Computed values

r²SCAN+rVV10 run on Li3Ba2AgTe4 (Pmc2_1) finished: E_form = -1.38 eV atom⁻¹
r²SCAN run on Ag4PbMg7Ga4Se16 (P-4) finished: E_form = -0.92 eV atom⁻¹